{"compound": "gas-phase ion-pair formation e⁻ + Zr(NHMe)4 → Zr(NHMe)3⁺ + NHMe⁻ + e⁻", "method": "PBE0-D3(BJ)//ωB97X-D3(BJ)", "remark": "not checked against measurements", "thermochemical threshold energy at 0 K [eV]": 8.84}